{"formula": "α-cristobalite SiO2(101) with a single-silanol density of 4.9 nm⁻²", "case": "reaction O-Zr(NMe2)3* + N2H4 → O-Zr(NMe2)2(NHNH2)* + HNMe2 (co-reactant's ligand exchange; following O-H* + Zr(NMe2)4 → O-Zr(NMe2)3* + HNMe2; the grafted Zr is bonded to one O and one OH of the surface), lateral cell size 1.63 nm²", "xc": "r²SCAN+rVV10", "remark": "the starting surface has a lower form", "zero-point correction to the activation barrier (from the adsorbed state) [eV]": -0.17, "zero-point correction to the transition-state energy (relative to the separated reactants) [eV]": -0.11, "zero-point correction to the adsorption energy before reaction [eV]": 0.06}
{"formula": "Ge(111):H (1 H per top Ge)", "case": "etch step (*Ge)GeH3 + HF(g) + H2O(g) → *GeH + GeH3F(g) + H2O(g) (HF breaking the last Ge-Ge back bond, with H2O as the proton's relay), 1.25 nm² slab model", "xc": "r²SCAN+rVV10", "zero-point correction to the activation barrier (from the adsorbed state) [eV]": 0.00, "zero-point correction to the transition-state energy (relative to the separated reactants) [eV]": 0.15, "zero-point correction to the co-adsorption energy of both molecules before reaction [eV]": 0.15, "zero-point correction to the reaction energy (from the separated reactants to the separated products) [eV]": 0.01}
{"formula": "amorphous Si3N4 terminated with 4.3 F atoms and 4.3 NH groups per nm²", "case": "etch step (*N)3SiF + H(g) → (*N)2SiF• + *NH (H• breaking the Si-N back bond, from the N side), Si site with starting neighbours F 1.58 Å, N 1.73 Å, N 1.77 Å, N 1.80 Å, the 1.73 Å bond being cleaved, cell area 1.16 nm²", "xc": "r²SCAN+rVV10", "remark": "one patch of a glass that a learned potential made; one site of one small amorphous model; the saddle covers only a later part of the step; the surface is metastable, as it has a lower form", "zero-point correction to the activation barrier (from the adsorbed state) [eV]": 0.17, "zero-point correction to the transition-state energy (relative to the separated reactants) [eV]": 0.27}
{"formula": "hydrogen-passivated (2×1) reconstruction of the silicon (001) surface, outside the reaction site", "case": "reaction SiH2I2(g) → SiH2I* + I* (dissociative adsorption) at neighbouring atoms of two dimers in one row (bare Si and bare Si), lateral cell area of 2.36 nm²", "xc": "r²SCAN+rVV10", "zero-point correction to the activation barrier (from the adsorbed state) [eV]": -0.01, "zero-point correction to the transition-state energy (relative to the separated reactants) [eV]": 0.00, "zero-point correction to the adsorption energy before reaction [eV]": 0.00, "zero-point correction to the reaction energy (from the separated reactants to the product) [eV]": 0.03}
{"formula": "hydroxylated Al2O3(0001) of the α phase, with 15.3 bridging OH groups per nm²", "case": "reaction O-SiH3* + H2O → O-SiH2(OH)* + H2 (co-reactant's ligand exchange; following O-H* + SiH3(NiPr2) → O-SiH3* + HNiPr2; the grafted Si is bonded to one O of the surface), lateral cell size 1.37 nm²", "xc": "r²SCAN+rVV10", "zero-point correction to the activation barrier (from the adsorbed state) [eV]": -0.12, "zero-point correction to the transition-state energy (relative to the separated reactants) [eV]": -0.03, "zero-point correction to the adsorption energy before reaction [eV]": 0.09, "zero-point correction to the reaction energy (from the separated reactants to the separated products) [eV]": -0.11}